Simulation summary

Cd5S2Se3 in R3m / r2SCAN meta-GGA / calculated electronic band gap 1.06 eV
TiMo2 in I4/mmm, (110) surface, 11.0 Å film / MVS / calculated electronic band gap 0.00 eV
rhombohedral La4N2O in R-3m, (11-20) surface, 5.4 Å thick / HSE06 hybrid DFT / calculated electronic band gap 0.00 eV
hexagonal Ag5Se in P-62m, (10-10) surface, 4.4 Å thick / HISS / calculated electronic band gap 0.00 eV